Simulation summary

At the r2SCAN0 level, Ca4Mg4Si3Ge (I4mm) (+1.5% biaxial strain in the (001) plane) shows a computed smallest direct gap of 1.228 eV. At the MS2 level, orthorhombic AlScBaO4 (Imma) shows a computed smallest direct gap of 3.457 eV.